{"compound": "HfSbTe4", "space_group": "C2/m, no. 12", "method": "r2SCAN+D3(BJ)", "near-Fermi-level density of states (DOS, window half-width ≈ 0.2 eV) [states/eV per atom]": 0.432}
{"compound": "Ti5Pt4Au", "space_group": "P4/mmm", "method": "GGA-PBEsol", "remark": "without LO-TO splitting", "top zone-centre optical mode [cm-1]": 292}
{"compound": "Al2Ga6As5Sb3", "space_group": "R3m, no. 160", "method": "PET-OMAD-S (machine-learned potential)", "mean atomic volume [Å³/atom]": 25.0}
{"compound": "NbRu2Mg", "space_group": "Fm-3m", "method": "HSE06 hybrid DFT", "mean atomic volume [Å³/atom]": 14.9}
{"compound": "AuScSr2O6", "space_group": "Fm-3m, no. 225", "system": "at 6 GPa", "method": "HSE06 hybrid DFT", "theoretical E_gap [eV]": 3.46}
{"compound": "Mg2ScTaO6", "space_group": "R3", "method": "HSE06 hybrid DFT", "theoretical direct gap E_g,dir [eV]": 6.241, "hole effective mass (harmonic mean over directions) [m_e]": 2.053}
{"compound": "Ga4TeSe3", "space_group": "R3m, no. 160", "method": "r2SCAN+D3(BJ)", "theoretical E_gap [eV]": 1.18}
{"compound": "AlGa2Ni4Lu", "space_group": "R-3m, no. 166", "system": "+1% biaxial strain in the (10-10) plane", "method": "SG4", "near-Fermi-level density of states (DOS, window half-width ≈ 0.2 eV) [states/eV per atom]": 0.483}
{"compound": "AlIn5P4Sb2", "space_group": "Pm, no. 6", "method": "r2SCANh", "theoretical direct gap E_g,dir [eV]": 0.562}
{"compound": "InV2Hf", "space_group": "P4/mmm, no. 123", "system": "on the lattice of HfZr2In", "method": "r2SCAN meta-GGA", "bulk elastic modulus [GPa]": 40}
{"compound": "ZrS2O6", "space_group": "P-3m1, no. 164", "method": "optPBE-vdW", "mean atomic volume [Å³/atom]": 15.3}
{"compound": "LiScPb2O6", "space_group": "R3", "method": "SevenNet-0+D3(BJ) (machine-learned potential)", "G_H [GPa]": 44.01, "aggregate Young's modulus Y (VRH) [GPa]": 114.0, "elastic modulus C11 [GPa]": 166.1, "elastic modulus C12 [GPa]": 78.03, "elastic modulus C13 [GPa]": 58.64, "elastic modulus C33 [GPa]": 127.9}
{"compound": "YbNaCs2I6", "space_group": "Fm-3m, no. 225", "method": "SevenNet-0 (machine-learned potential)", "formation enthalpy [eV per atom]": -1.50}
{"compound": "Al2LuLaO6", "space_group": "P-3m1, no. 164", "method": "DD-r2SCANH", "theoretical direct gap E_g,dir [eV]": 6.527, "median optical excitation energy [eV]": 12.87}
{"compound": "Ga3AlN3P", "space_group": "R3m", "system": "-1% biaxial strain in the (0001) plane", "method": "HSE06 hybrid DFT", "out-of-plane strain normal to (0001) [%]": 0.472}
{"compound": "GaCd3Sr4", "space_group": "Pmm2, no. 25", "method": "rVV10", "theoretical E_gap [eV]": 0.00}